First-principles data

1. chalcopyrite copper aluminum ditelluride: r2SCAN meta-GGA theoretical density 5.24 g/cm³, ΔE vs. competing phases -35 meV atom⁻¹, atomisation energy per atom 3.43 eV atom⁻¹ [observed: density 5.5 g/cm³ (chalcopyrite)]